Crystal	Symmetry	System	Functional	Remark	Result
NbHf2C3	P-3m1	Sc atom occupying a Nb lattice site (Sc_Nb), 1 in every 4 substituted	r2SCAN+rVV10+SOC	-	density of states within about 0.4 eV of the Fermi level 0.186 states/eV per atom
ordered MgMnTe1.5Se0.5	Fmm2	-	PBEsol	not the ground state	mean electron effective mass 1.69 electron masses
Au8Al	C2/m	neutral Au vacancy (site 3 of 3), 27-atom cell, Au-rich	PBEsol	-	formation energy 0.41 eV
AgCaO2	C2/m	-	SevenNet-l3i5 (machine-learned potential)	-	formation energy -1.55 eV per atom
GaIn2Se3	C2/m	-	r2SCAN+D3(BJ)	-	lattice constant a 11.23 Å; lattice constant b 3.970 Å; lattice constant c 14.90 Å
Ti2TaMo3	P3m1	-	SevenNet-l3i5 (machine-learned potential)	without LO-TO splitting	highest zone-center phonon frequency 247 cm⁻¹
FeIrB	Fdd2	(100) surface, 8.4 Å film	r2SCAN+rVV10	-	work function 4.95 eV
AuGaTe3	P-1	(010) surface, 6.4 Å film	BLYP	-	electron affinity 3.90 eV